Calculated properties

| Formula | Symmetry | System | Method | Result |
|---|---|---|---|---|
| La₂GaN₃ | Pnma, No. 62 | no spin | r2SCANh | cell volume per atom 15.2 Å3/atom |
| Rb₂Pd₃Te₄ | Fmmm, No. 69 | temperature: 300 | HSE06 | HSE06 κph(300 K) along the crystallographic c axis from the Peierls–Boltzmann equation 0.18 W/(m K) |